Relaxed structures from a DFT study of an adlayer of dmap on Al/Cu-terminated θ-CuAl2(101)

They can include metastable forms and reference structures, such as a clean host or a free molecule. Learned potentials proposed many of the starting structures, and made any amorphous part.

A slab (Al48C5Cu24H12NO), relaxed in rev-vdW-DF2 with the first 30 atoms held:
91
Lattice="12.0884 0 0 -3.0221 11.6434 0 0 0 27.5" pbc="T T F"
Al 3.979 2.763 6
Al 10.023 2.763 6
Al 0.957 6.644 6
Al 7.001 6.644 6
Al -2.065 10.525 6
Al 3.979 10.525 6
Cu 0 1.254 6.348
Cu 6.044 1.254 6.348
Cu 3.022 5.135 6.348
Cu 9.066 5.135 6.348
Cu 0 9.016 6.348
Cu 6.044 9.016 6.348
Al 0.957 3.626 6.696
Al 7.001 3.626 6.696
Al 3.979 7.507 6.696
Al 10.023 7.507 6.696
Al 0.957 11.388 6.696
Al 7.001 11.388 6.696
Al 2.065 1.235 7.896
Al 8.11 1.235 7.896
Al -0.957 5.116 7.896
Al 5.088 5.116 7.896
Al 2.065 8.997 7.896
Al 8.11 8.997 7.896
Cu 3.022 3.607 8.244
Cu 9.066 3.607 8.244
Cu 0 7.488 8.244
Cu 6.044 7.488 8.244
Cu 3.022 11.369 8.244
Cu 9.066 11.369 8.244
Al 5.101 2.09 8.642
Al 11.082 2.073 8.604
Al 2.062 5.978 8.579
Al 8.086 5.971 8.574
Al -0.988 9.838 8.588
Al 5.063 9.846 8.579
Al 0.955 3.561 9.747
Al 10.027 7.452 9.722
Al 0.95 11.322 9.742
Al 7.016 11.314 9.73
Al 7.032 3.62 9.791
Al 4.001 7.454 9.763
Cu 2.985 2.034 10.143
Cu 0.013 5.928 10.11
Cu 2.995 9.802 10.136
Cu 9.011 2.09 10.229
Cu 6.061 5.933 10.193
Cu 9.041 9.778 10.156
Al 10.07 4.422 10.45
Al 3.838 4.45 10.444
Al 0.942 0.47 10.514
Al 7.006 0.483 10.519
Al 7.025 8.209 10.527
Al 0.94 8.282 10.493
Al 5.011 1.94 11.622
Al 11.094 2.007 11.633
Al 5.05 9.737 11.608
Al 1.962 5.944 11.709
Al -1.032 9.735 11.673
Al 8.127 5.761 11.764
Cu 5.758 4.262 11.933
Cu 3.001 0.41 12.033
Cu 9.122 0.405 11.961
Cu 0.019 4.319 12.033
Cu 9.067 8.123 12.045
Cu 3.012 8.222 12.035
Al 1.649 2.51 12.335
Al 4.634 6.434 12.338
Al -1.213 6.522 12.255
Al 7.698 10.232 12.335
Al 1.654 10.312 12.322
Al 7.641 2.629 12.423
O 8.12 4.36 13.13
H 9.738 4.742 14.356
H 6.923 0.18 14.45
H 8.691 0.429 14.505
N 7.529 2.207 14.509
C 8.674 4.448 14.465
H 9.584 2.502 14.718
H 5.957 3.644 14.672
H 5.445 1.948 14.754
H 8.117 6.5 14.81
C 7.726 0.788 14.892
C 8.664 3.02 15.036
C 6.225 2.656 15.064
C 7.972 5.518 15.287
H 6.892 5.344 15.384
H 7.703 0.685 15.991
H 8.638 3.032 16.14
H 6.279 2.685 16.167
H 8.416 5.565 16.293

A slab (Al48C5Cu24H12NO), relaxed in rev-vdW-DF2 with the first 30 atoms held:
91
Lattice="12.0884 0 0 -3.0221 11.6434 0 0 0 27.5" pbc="T T F"
Al 3.979 2.763 6
Al 10.023 2.763 6
Al 0.957 6.644 6
Al 7.001 6.644 6
Al -2.065 10.525 6
Al 3.979 10.525 6
Cu 0 1.254 6.348
Cu 6.044 1.254 6.348
Cu 3.022 5.135 6.348
Cu 9.066 5.135 6.348
Cu 0 9.016 6.348
Cu 6.044 9.016 6.348
Al 0.957 3.626 6.696
Al 7.001 3.626 6.696
Al 3.979 7.507 6.696
Al 10.023 7.507 6.696
Al 0.957 11.388 6.696
Al 7.001 11.388 6.696
Al 2.065 1.235 7.896
Al 8.11 1.235 7.896
Al -0.957 5.116 7.896
Al 5.088 5.116 7.896
Al 2.065 8.997 7.896
Al 8.11 8.997 7.896
Cu 3.022 3.607 8.244
Cu 9.066 3.607 8.244
Cu 0 7.488 8.244
Cu 6.044 7.488 8.244
Cu 3.022 11.369 8.244
Cu 9.066 11.369 8.244
Al 5.06 2.075 8.582
Al 11.112 2.086 8.589
Al 2.046 5.96 8.607
Al 8.078 5.96 8.593
Al 5.077 9.848 8.588
Al -0.968 9.852 8.581
Al 7.023 3.554 9.704
Al 10.018 7.454 9.737
Al 0.953 3.57 9.759
Al 4.002 7.45 9.759
Al 0.972 11.324 9.756
Al 7.018 11.336 9.754
Cu 2.999 2.042 10.144
Cu 9.053 2.042 10.145
Cu -0.061 5.924 10.149
Cu 3.023 9.797 10.136
Cu 9.065 9.817 10.13
Cu 6.035 5.932 10.216
Al 0.961 0.491 10.496
Al 7.035 0.461 10.497
Al 3.951 4.404 10.541
Al 0.993 8.264 10.495
Al 7.03 8.265 10.473
Al 9.885 4.426 10.571
Al 5.022 1.893 11.642
Al 11.067 2 11.632
Al 2.024 5.924 11.592
Al -0.963 9.767 11.627
Al 5.047 9.722 11.682
Cu 6.016 4.139 11.898
Al 7.892 6.036 11.944
Cu 3.028 0.413 12.041
Cu 9.091 0.402 12.032
Cu -0.011 4.318 12.025
Cu 3.1 8.169 12.02
Cu 9.143 8.252 12.012
Al 1.605 2.483 12.322
Al 7.711 2.464 12.343
Al -1.405 6.406 12.326
Al 1.707 10.287 12.337
Al 7.717 10.278 12.332
Al 4.879 6.516 12.58
O 6.634 6.435 13.368
H 3.665 4.067 14.294
H 2.375 5.301 14.361
N 4.335 6.041 14.671
C 3.321 4.974 14.813
C 6.761 6.454 14.808
H 2.908 7.596 14.787
H 8.249 4.881 14.916
H 8.922 6.537 14.929
H 5.786 4.565 15.017
H 6.659 7.507 15.133
H 4.555 8.088 15.223
C 5.6 5.611 15.314
C 8.094 5.908 15.283
C 3.821 7.277 15.308
H 3.148 4.747 15.88
H 5.509 5.658 16.415
H 8.119 5.894 16.383
H 3.601 7.087 16.374

A slab (Al48C5Cu24H12NO), relaxed in rev-vdW-DF2 with the first 30 atoms held:
91
Lattice="12.0884 0 0 -3.0221 11.6434 0 0 0 27.5" pbc="T T F"
Al 3.979 2.763 6
Al 10.023 2.763 6
Al 0.957 6.644 6
Al 7.001 6.644 6
Al -2.065 10.525 6
Al 3.979 10.525 6
Cu 0 1.254 6.348
Cu 6.044 1.254 6.348
Cu 3.022 5.135 6.348
Cu 9.066 5.135 6.348
Cu 0 9.016 6.348
Cu 6.044 9.016 6.348
Al 0.957 3.626 6.696
Al 7.001 3.626 6.696
Al 3.979 7.507 6.696
Al 10.023 7.507 6.696
Al 0.957 11.388 6.696
Al 7.001 11.388 6.696
Al 2.065 1.235 7.896
Al 8.11 1.235 7.896
Al -0.957 5.116 7.896
Al 5.088 5.116 7.896
Al 2.065 8.997 7.896
Al 8.11 8.997 7.896
Cu 3.022 3.607 8.244
Cu 9.066 3.607 8.244
Cu 0 7.488 8.244
Cu 6.044 7.488 8.244
Cu 3.022 11.369 8.244
Cu 9.066 11.369 8.244
Al 5.036 2.079 8.598
Al 11.145 2.088 8.638
Al 2.041 5.971 8.574
Al 8.106 5.978 8.579
Al -0.983 9.846 8.578
Al 5.059 9.84 8.582
Al 7.003 3.558 9.745
Al 3.985 7.458 9.72
Al 0.975 11.314 9.723
Al 6.997 11.319 9.741
Al 0.983 3.62 9.777
Al 10.048 7.453 9.762
Cu 9.043 2.036 10.144
Cu 6.054 5.925 10.111
Cu 9.041 9.8 10.135
Cu 2.969 2.102 10.247
Cu 0.016 5.93 10.191
Cu 3 9.782 10.153
Al 9.895 4.446 10.44
Al 0.961 0.486 10.52
Al 7.008 0.467 10.506
Al 3.998 4.435 10.469
Al 0.982 8.21 10.531
Al 6.985 8.276 10.492
Al 11.075 1.942 11.635
Al 5.073 2.007 11.594
Al -0.997 9.732 11.614
Al 8.014 5.936 11.702
Al 5.02 9.742 11.668
Al 2.079 5.81 11.759
Cu 3.082 0.382 11.945
Cu -0.278 4.247 11.933
Cu 9.06 0.415 12.033
Cu 6.07 4.316 12.026
Cu 3.036 8.14 12.045
Cu 9.059 8.215 12.033
Al 7.704 2.513 12.335
Al -1.406 6.427 12.337
Al 4.822 6.507 12.26
Al 1.657 10.227 12.342
Al 7.693 10.296 12.317
Al 1.675 2.699 12.411
O 1.994 4.478 13.175
H 1.314 0.134 14.292
H -0.16 1.129 14.462
N 1.667 2.212 14.465
H 0.78 5.449 14.543
H 3.438 1.061 14.573
H 3.712 2.818 14.561
C 1.615 4.721 14.557
C 0.876 1.002 14.804
H -0.036 3.359 14.824
C 3.062 2.023 14.947
H 3.007 6.322 14.943
C 1.032 3.404 15.093
H 3.671 4.723 15.335
C 2.758 5.332 15.353
H 0.889 0.836 15.895
H 3.08 2.028 16.051
H 1.123 3.343 16.192
H 2.443 5.467 16.4

A slab (Al48C5Cu24H12NO), relaxed in rev-vdW-DF2 with the first 30 atoms held:
91
Lattice="12.0884 0 0 -3.0221 11.6434 0 0 0 27.5" pbc="T T F"
Al 3.979 2.763 6
Al 10.023 2.763 6
Al 0.957 6.644 6
Al 7.001 6.644 6
Al -2.065 10.525 6
Al 3.979 10.525 6
Cu 0 1.254 6.348
Cu 6.044 1.254 6.348
Cu 3.022 5.135 6.348
Cu 9.066 5.135 6.348
Cu 0 9.016 6.348
Cu 6.044 9.016 6.348
Al 0.957 3.626 6.696
Al 7.001 3.626 6.696
Al 3.979 7.507 6.696
Al 10.023 7.507 6.696
Al 0.957 11.388 6.696
Al 7.001 11.388 6.696
Al 2.065 1.235 7.896
Al 8.11 1.235 7.896
Al -0.957 5.116 7.896
Al 5.088 5.116 7.896
Al 2.065 8.997 7.896
Al 8.11 8.997 7.896
Cu 3.022 3.607 8.244
Cu 9.066 3.607 8.244
Cu 0 7.488 8.244
Cu 6.044 7.488 8.244
Cu 3.022 11.369 8.244
Cu 9.066 11.369 8.244
Al 5.057 2.073 8.58
Al 11.112 2.086 8.588
Al 2.047 5.96 8.608
Al 8.078 5.959 8.593
Al 5.076 9.847 8.588
Al -0.967 9.852 8.581
Al 7.021 3.551 9.699
Al 10.019 7.453 9.738
Al 0.953 3.57 9.759
Al 4.004 7.45 9.763
Al 0.973 11.322 9.757
Al 7.017 11.336 9.753
Cu 2.997 2.042 10.145
Cu 9.053 2.043 10.146
Cu 3.023 9.794 10.137
Cu 9.066 9.816 10.13
Cu -0.061 5.924 10.151
Cu 6.037 5.933 10.218
Al 0.963 0.488 10.495
Al 7.037 0.459 10.498
Al 3.953 4.401 10.539
Al 0.997 8.261 10.496
Al 7.03 8.267 10.472
Al 9.884 4.427 10.566
Al 5.026 1.893 11.633
Al 11.066 1.997 11.631
Al 2.023 5.92 11.595
Al -0.96 9.765 11.626
Al 5.047 9.723 11.684
Cu 6.024 4.14 11.894
Cu 3.032 0.412 12.041
Cu 9.09 0.403 12.033
Cu -0.013 4.316 12.027
Al 7.875 6.045 11.97
Cu 3.105 8.165 12.025
Cu 9.144 8.252 12.011
Al 1.598 2.474 12.319
Al 7.716 2.469 12.345
Al -1.417 6.396 12.331
Al 1.709 10.283 12.339
Al 7.719 10.281 12.329
Al 4.862 6.49 12.585
O 6.61 6.489 13.378
H 3.862 3.92 14.243
H 2.454 5.018 14.315
N 4.328 5.943 14.666
C 3.422 4.778 14.774
C 6.711 6.556 14.818
H 2.754 7.351 14.767
H 8.331 5.125 14.995
H 8.854 6.833 14.964
H 5.893 4.598 15.053
H 6.51 7.605 15.111
H 4.336 7.994 15.249
C 5.618 5.63 15.329
C 8.079 6.145 15.327
C 3.682 7.114 15.307
H 3.26 4.514 15.835
H 5.51 5.688 16.428
H 8.087 6.165 16.428
H 3.457 6.887 16.364

A slab (Al48C5Cu24H12NO), relaxed in rev-vdW-DF2 with the first 30 atoms held:
91
Lattice="12.0884 0 0 -3.0221 11.6434 0 0 0 27.5" pbc="T T F"
Al 3.979 2.763 6
Al 10.023 2.763 6
Al 0.957 6.644 6
Al 7.001 6.644 6
Al -2.065 10.525 6
Al 3.979 10.525 6
Cu 0 1.254 6.348
Cu 6.044 1.254 6.348
Cu 3.022 5.135 6.348
Cu 9.066 5.135 6.348
Cu 0 9.016 6.348
Cu 6.044 9.016 6.348
Al 0.957 3.626 6.696
Al 7.001 3.626 6.696
Al 3.979 7.507 6.696
Al 10.023 7.507 6.696
Al 0.957 11.388 6.696
Al 7.001 11.388 6.696
Al 2.065 1.235 7.896
Al 8.11 1.235 7.896
Al -0.957 5.116 7.896
Al 5.088 5.116 7.896
Al 2.065 8.997 7.896
Al 8.11 8.997 7.896
Cu 3.022 3.607 8.244
Cu 9.066 3.607 8.244
Cu 0 7.488 8.244
Cu 6.044 7.488 8.244
Cu 3.022 11.369 8.244
Cu 9.066 11.369 8.244
Al 5.071 2.08 8.613
Al 11.102 2.08 8.594
Al 2.051 5.968 8.582
Al 8.101 5.968 8.589
Al -0.974 9.849 8.592
Al 5.055 9.832 8.578
Al 0.952 3.572 9.749
Al 7.023 11.308 9.685
Al 7.025 3.575 9.765
Al 3.99 7.443 9.755
Al 10.041 7.455 9.755
Al 0.95 11.334 9.764
Cu -0.002 5.936 10.132
Cu 6.041 5.921 10.129
Cu 2.994 9.805 10.143
Cu 9.057 9.806 10.146
Cu 2.96 2.046 10.159
Cu 9.053 2.048 10.205
Al 6.976 0.514 10.536
Al 4.012 4.385 10.499
Al 10.046 4.388 10.473
Al 7.043 8.222 10.492
Al 0.96 8.259 10.504
Al 0.816 0.547 10.567
Al 5.045 2.035 11.601
Al 2.054 5.887 11.63
Al 5.029 9.647 11.624
Al -1.014 9.769 11.638
Al 8.063 5.847 11.687
Cu 9.053 0.248 11.869
Cu 3.006 0.443 12.036
Al 10.884 2.158 11.957
Cu 6.113 4.307 12.014
Cu 0.064 4.368 12.02
Cu 3.027 8.18 12.041
Cu 9.095 8.167 12.033
Al -1.348 6.401 12.331
Al 4.729 6.414 12.339
Al 7.723 10.232 12.34
Al 1.631 10.277 12.333
Al 1.579 2.504 12.351
Al 7.842 2.613 12.55
O 9.583 2.554 13.341
H 6.764 0.183 14.501
H 8.525 0.415 14.549
H 5.263 1.943 14.573
N 7.364 2.201 14.634
C 9.764 2.952 14.716
H 10.225 3.959 14.706
H 5.804 3.631 14.771
C 7.571 0.77 14.96
H -0.398 2.01 14.966
C 6.002 2.591 15.066
H 7.989 4.117 15.158
C 8.349 3.088 15.312
C 10.702 2.006 15.45
H 10.334 0.971 15.466
H 7.556 0.618 16.055
H 5.908 2.481 16.161
H 8.355 2.884 16.398
H 10.835 2.348 16.487

A slab (Al48C10Cu24H24N2O2), relaxed in rev-vdW-DF2 with the first 30 atoms held:
110
Lattice="12.0884 0 0 -3.0221 11.6434 0 0 0 27.5" pbc="T T F"
Al 3.979 2.763 6
Al 10.023 2.763 6
Al 0.957 6.644 6
Al 7.001 6.644 6
Al -2.065 10.525 6
Al 3.979 10.525 6
Cu 0 1.254 6.348
Cu 6.044 1.254 6.348
Cu 3.022 5.135 6.348
Cu 9.066 5.135 6.348
Cu 0 9.016 6.348
Cu 6.044 9.016 6.348
Al 0.957 3.626 6.696
Al 7.001 3.626 6.696
Al 3.979 7.507 6.696
Al 10.023 7.507 6.696
Al 0.957 11.388 6.696
Al 7.001 11.388 6.696
Al 2.065 1.235 7.896
Al 8.11 1.235 7.896
Al -0.957 5.116 7.896
Al 5.088 5.116 7.896
Al 2.065 8.997 7.896
Al 8.11 8.997 7.896
Cu 3.022 3.607 8.244
Cu 9.066 3.607 8.244
Cu 0 7.488 8.244
Cu 6.044 7.488 8.244
Cu 3.022 11.369 8.244
Cu 9.066 11.369 8.244
Al 5.068 2.085 8.65
Al 11.112 2.085 8.65
Al 2.047 5.984 8.562
Al 8.091 5.984 8.562
Al -0.992 9.847 8.573
Al 5.052 9.847 8.573
Al 3.993 7.472 9.726
Al 10.037 7.472 9.726
Al 0.959 11.317 9.717
Al 7.004 11.317 9.717
Al 0.973 3.616 9.773
Al 7.018 3.616 9.773
Cu 2.984 9.784 10.148
Cu 9.028 9.784 10.148
Cu 2.967 2.11 10.246
Cu 9.011 2.11 10.247
Cu 0.031 5.937 10.161
Cu 6.075 5.937 10.161
Al 3.856 4.53 10.395
Al 9.9 4.53 10.395
Al 0.955 0.477 10.515
Al 6.999 0.477 10.515
Al 0.944 8.246 10.519
Al 6.989 8.246 10.519
Al 5.067 1.955 11.612
Al 11.111 1.954 11.613
Al -1.033 9.733 11.645
Al 5.011 9.733 11.646
Al 2.022 5.856 11.821
Al 8.066 5.855 11.822
Cu -0.292 4.273 11.931
Cu 5.753 4.273 11.931
Cu 3.043 0.396 11.953
Cu 9.087 0.396 11.953
Cu 2.994 8.173 12.051
Cu 9.038 8.172 12.051
Al -1.263 6.555 12.266
Al 4.781 6.555 12.266
Al 1.631 10.259 12.329
Al 7.675 10.259 12.329
Al 1.672 2.729 12.416
Al 7.716 2.729 12.416
O 2.015 4.5 13.224
O 8.058 4.5 13.224
H 1.304 0.152 14.322
H 7.349 0.152 14.322
H -0.171 1.145 14.428
H 5.873 1.143 14.427
N 1.646 2.23 14.5
N 7.69 2.229 14.5
H 3.401 1.068 14.607
H 9.446 1.069 14.607
H 3.683 2.824 14.591
H 9.726 2.826 14.592
C 1.615 4.736 14.594
C 7.656 4.736 14.594
H 0.784 5.472 14.574
H 6.825 5.471 14.573
C 0.849 1.022 14.818
C 6.893 1.022 14.817
H -0.046 3.389 14.825
H 5.996 3.387 14.824
C 3.034 2.032 14.986
C 9.077 2.033 14.986
H 3.025 6.317 14.994
H 9.065 6.319 14.994
C 1.015 3.423 15.12
C 7.058 3.422 15.119
H 3.65 4.713 15.423
H 9.69 4.715 15.426
C 2.748 5.34 15.413
C 8.788 5.341 15.415
H 0.819 0.858 15.91
H 6.864 0.857 15.909
H 3.056 2.038 16.091
H 9.099 2.039 16.092
H 1.084 3.361 16.222
H 7.126 3.36 16.222
H 2.411 5.493 16.451
H 8.449 5.495 16.452

A slab (Al48C10Cu24H24N2O2), relaxed in rev-vdW-DF2 with the first 30 atoms held:
110
Lattice="12.0884 0 0 -3.0221 11.6434 0 0 0 27.5" pbc="T T F"
Al 3.979 2.763 6
Al 10.023 2.763 6
Al 0.957 6.644 6
Al 7.001 6.644 6
Al -2.065 10.525 6
Al 3.979 10.525 6
Cu 0 1.254 6.348
Cu 6.044 1.254 6.348
Cu 3.022 5.135 6.348
Cu 9.066 5.135 6.348
Cu 0 9.016 6.348
Cu 6.044 9.016 6.348
Al 0.957 3.626 6.696
Al 7.001 3.626 6.696
Al 3.979 7.507 6.696
Al 10.023 7.507 6.696
Al 0.957 11.388 6.696
Al 7.001 11.388 6.696
Al 2.065 1.235 7.896
Al 8.11 1.235 7.896
Al -0.957 5.116 7.896
Al 5.088 5.116 7.896
Al 2.065 8.997 7.896
Al 8.11 8.997 7.896
Cu 3.022 3.607 8.244
Cu 9.066 3.607 8.244
Cu 0 7.488 8.244
Cu 6.044 7.488 8.244
Cu 3.022 11.369 8.244
Cu 9.066 11.369 8.244
Al 2.043 5.982 8.562
Al 8.088 5.982 8.562
Al -0.993 9.845 8.58
Al 5.051 9.845 8.58
Al 5.07 2.083 8.661
Al 11.114 2.083 8.661
Al 3.986 7.468 9.726
Al 10.03 7.468 9.726
Al 0.954 11.323 9.722
Al 6.999 11.323 9.722
Al 0.973 3.62 9.788
Al 7.017 3.62 9.789
Cu 2.977 9.784 10.149
Cu 9.021 9.784 10.15
Cu 2.95 2.099 10.231
Cu 8.994 2.099 10.231
Cu 0.031 5.942 10.165
Cu 6.076 5.942 10.165
Al 3.873 4.523 10.38
Al 9.917 4.524 10.38
Al 0.928 0.482 10.525
Al 6.973 0.482 10.525
Al 0.939 8.253 10.517
Al 6.983 8.253 10.517
Al 5.023 1.956 11.645
Al 11.067 1.956 11.645
Al -1.039 9.732 11.644
Al 5.005 9.732 11.645
Al 2.018 5.818 11.822
Al 8.062 5.818 11.824
Cu -0.308 4.289 11.944
Cu 5.736 4.29 11.944
Cu 3.022 0.411 11.962
Cu 9.066 0.411 11.962
Cu 2.974 8.164 12.05
Cu 9.018 8.164 12.051
Al -1.267 6.575 12.262
Al 4.778 6.575 12.263
Al 1.638 10.283 12.324
Al 7.682 10.284 12.324
Al 1.59 2.659 12.431
Al 7.634 2.659 12.432
O 2.051 4.399 13.172
O 8.096 4.397 13.174
H 3.662 4.83 14.383
H 9.71 4.822 14.383
H 0.98 0.183 14.519
H 7.017 0.182 14.517
H 2.737 0.478 14.52
H 8.774 0.472 14.519
C 2.608 4.496 14.498
C 8.656 4.491 14.499
N 1.532 2.224 14.566
N 7.574 2.222 14.566
H 3.567 2.579 14.678
H 9.61 2.571 14.678
H -0.081 3.601 14.725
H 5.965 3.603 14.726
C 1.777 0.812 14.94
C 7.815 0.809 14.939
H 5.53 1.885 14.868
H 11.577 1.881 14.868
H 2.003 6.529 14.87
H 8.057 6.526 14.874
C 0.236 2.637 15.144
C 6.279 2.638 15.144
C 2.655 3.066 15.054
C 8.699 3.061 15.054
C 1.881 5.539 15.336
C 7.933 5.535 15.339
H 0.805 5.34 15.427
H 6.857 5.339 15.432
H 1.79 0.707 16.041
H 7.827 0.703 16.039
H 0.31 2.7 16.245
H 6.353 2.699 16.246
H 2.684 3.064 16.161
H 8.728 3.058 16.161
H 2.322 5.582 16.344
H 8.377 5.577 16.347

A slab (Al48C10Cu24H24N2O2), relaxed in rev-vdW-DF2 with the first 30 atoms held:
110
Lattice="12.0884 0 0 -3.0221 11.6434 0 0 0 27.5" pbc="T T F"
Al 3.979 2.763 6
Al 10.023 2.763 6
Al 0.957 6.644 6
Al 7.001 6.644 6
Al -2.065 10.525 6
Al 3.979 10.525 6
Cu 0 1.254 6.348
Cu 6.044 1.254 6.348
Cu 3.022 5.135 6.348
Cu 9.066 5.135 6.348
Cu 0 9.016 6.348
Cu 6.044 9.016 6.348
Al 0.957 3.626 6.696
Al 7.001 3.626 6.696
Al 3.979 7.507 6.696
Al 10.023 7.507 6.696
Al 0.957 11.388 6.696
Al 7.001 11.388 6.696
Al 2.065 1.235 7.896
Al 8.11 1.235 7.896
Al -0.957 5.116 7.896
Al 5.088 5.116 7.896
Al 2.065 8.997 7.896
Al 8.11 8.997 7.896
Cu 3.022 3.607 8.244
Cu 9.066 3.607 8.244
Cu 0 7.488 8.244
Cu 6.044 7.488 8.244
Cu 3.022 11.369 8.244
Cu 9.066 11.369 8.244
Al 2.05 5.985 8.561
Al 8.085 5.981 8.562
Al -0.992 9.847 8.58
Al 5.051 9.845 8.573
Al 5.068 2.087 8.66
Al 11.114 2.081 8.652
Al 3.991 7.473 9.729
Al 10.03 7.468 9.721
Al 0.957 11.324 9.723
Al 7 11.316 9.716
Al 0.971 3.62 9.769
Al 7.021 3.616 9.793
Cu 2.98 9.787 10.149
Cu 9.024 9.782 10.149
Cu 9.003 2.1 10.224
Cu 0.036 5.943 10.155
Cu 6.071 5.936 10.169
Cu 2.955 2.109 10.254
Al 3.853 4.524 10.404
Al 9.917 4.532 10.371
Al 0.931 0.481 10.526
Al 6.991 0.481 10.517
Al 6.985 8.243 10.514
Al 0.942 8.257 10.52
Al 5.048 1.946 11.636
Al 11.081 1.968 11.626
Al 5.01 9.736 11.637
Al -1.041 9.729 11.655
Al 8.069 5.815 11.832
Al 2.013 5.854 11.826
Cu -0.309 4.287 11.924
Cu 5.755 4.278 11.945
Cu 3.019 0.394 11.961
Cu 9.085 0.413 11.954
Cu 9.022 8.157 12.048
Cu 2.987 8.177 12.054
Al 4.763 6.546 12.272
Al -1.237 6.596 12.254
Al 1.645 10.286 12.335
Al 7.666 10.255 12.316
Al 1.632 2.719 12.414
Al 7.668 2.67 12.44
O 8.144 4.401 13.184
O 1.981 4.491 13.225
H 1.173 0.156 14.318
H 9.81 4.81 14.327
H -0.288 1.169 14.42
H 7.085 0.194 14.538
H 8.845 0.463 14.512
N 1.547 2.227 14.499
C 8.758 4.487 14.485
H 3.295 1.055 14.617
N 7.668 2.227 14.572
H 9.715 2.558 14.645
H 3.577 2.812 14.624
C 1.563 4.734 14.589
H 0.747 5.485 14.555
C 0.73 1.033 14.812
H -0.128 3.419 14.795
H 6.076 3.629 14.751
C 7.896 0.813 14.946
H 5.625 1.918 14.912
H 8.186 6.523 14.885
C 2.924 2.016 15.001
C 8.811 3.055 15.038
H 2.992 6.293 15.008
C 0.93 3.433 15.106
C 6.387 2.663 15.17
C 2.693 5.321 15.426
C 8.078 5.533 15.356
H 3.585 4.681 15.455
H 7.006 5.341 15.498
H 0.695 0.869 15.904
H 7.923 0.71 16.046
H 2.932 2.012 16.107
H 8.86 3.052 16.143
H 0.98 3.371 16.21
H 6.481 2.732 16.27
H 8.566 5.573 16.343
H 2.341 5.484 16.458

A slab (Al48C10Cu24H24N2O2), relaxed in rev-vdW-DF2 with the first 30 atoms held:
110
Lattice="12.0884 0 0 -3.0221 11.6434 0 0 0 27.5" pbc="T T F"
Al 3.979 2.763 6
Al 10.023 2.763 6
Al 0.957 6.644 6
Al 7.001 6.644 6
Al -2.065 10.525 6
Al 3.979 10.525 6
Cu 0 1.254 6.348
Cu 6.044 1.254 6.348
Cu 3.022 5.135 6.348
Cu 9.066 5.135 6.348
Cu 0 9.016 6.348
Cu 6.044 9.016 6.348
Al 0.957 3.626 6.696
Al 7.001 3.626 6.696
Al 3.979 7.507 6.696
Al 10.023 7.507 6.696
Al 0.957 11.388 6.696
Al 7.001 11.388 6.696
Al 2.065 1.235 7.896
Al 8.11 1.235 7.896
Al -0.957 5.116 7.896
Al 5.088 5.116 7.896
Al 2.065 8.997 7.896
Al 8.11 8.997 7.896
Cu 3.022 3.607 8.244
Cu 9.066 3.607 8.244
Cu 0 7.488 8.244
Cu 6.044 7.488 8.244
Cu 3.022 11.369 8.244
Cu 9.066 11.369 8.244
Al 2.043 5.982 8.561
Al 8.088 5.982 8.562
Al -0.993 9.845 8.58
Al 5.051 9.845 8.58
Al 5.07 2.083 8.661
Al 11.115 2.083 8.661
Al 3.986 7.469 9.725
Al 10.03 7.468 9.726
Al 0.954 11.323 9.722
Al 6.999 11.323 9.722
Al 0.973 3.62 9.789
Al 7.017 3.62 9.789
Cu 2.977 9.785 10.149
Cu 9.021 9.785 10.149
Cu 2.95 2.099 10.231
Cu 8.994 2.099 10.231
Cu 0.032 5.942 10.165
Cu 6.075 5.942 10.165
Al 3.873 4.523 10.38
Al 9.918 4.523 10.38
Al 0.929 0.483 10.525
Al 6.973 0.482 10.525
Al 0.939 8.253 10.517
Al 6.983 8.254 10.517
Al 5.024 1.956 11.646
Al 11.067 1.956 11.645
Al -1.039 9.733 11.644
Al 5.005 9.732 11.645
Al 2.018 5.818 11.823
Al 8.062 5.82 11.82
Cu -0.308 4.29 11.944
Cu 5.737 4.289 11.944
Cu 3.022 0.411 11.962
Cu 9.066 0.411 11.962
Cu 2.974 8.164 12.051
Cu 9.019 8.165 12.05
Al -1.265 6.576 12.263
Al 4.778 6.575 12.262
Al 1.639 10.284 12.324
Al 7.682 10.284 12.324
Al 1.591 2.66 12.432
Al 7.636 2.661 12.432
O 2.053 4.398 13.174
O 8.095 4.402 13.171
H 3.669 4.824 14.381
H 9.701 4.843 14.386
H 0.977 0.183 14.517
H 7.042 0.182 14.522
H 2.734 0.474 14.52
H 8.797 0.486 14.523
C 2.614 4.493 14.498
C 8.648 4.503 14.498
N 1.533 2.224 14.565
N 7.582 2.227 14.567
H 3.569 2.573 14.675
H 9.615 2.591 14.679
H -0.078 3.604 14.725
H 5.961 3.595 14.725
C 1.774 0.811 14.939
C 7.835 0.817 14.943
H 5.54 1.873 14.869
H 11.577 1.885 14.867
H 2.014 6.527 14.873
H 8.034 6.534 14.868
C 0.238 2.639 15.143
C 6.284 2.633 15.144
C 2.658 3.062 15.053
C 8.701 3.074 15.055
C 1.892 5.537 15.339
C 7.914 5.543 15.334
H 0.816 5.34 15.434
H 6.838 5.34 15.422
H 1.786 0.705 16.04
H 7.848 0.712 16.043
H 0.312 2.701 16.245
H 6.357 2.696 16.246
H 2.688 3.06 16.16
H 8.73 3.073 16.162
H 2.337 5.58 16.346
H 8.352 5.589 16.343
